Calculated properties

rev-vdW-DF2 predicts that the splitting of surface-bound SiCl4 into surface-bound SiCl3 and Cl on the Ni/Si-terminated (111) face of NiSi already carrying 1.7 CH2CHCH2 adsorbates per square nanometer (1.16 nm² cell) (remark: DFT didn't follow the whole path) has a Si-Cl distance in the transition state (breaking bond) of 2.10 Å, a magnitude of the transition state's imaginary frequency (rigid slab) of 106 cm-1, a net Bader charge on the adsorbate in the transition state of -0.29 e and a zero-point correction to the forward barrier of -0.02 eV.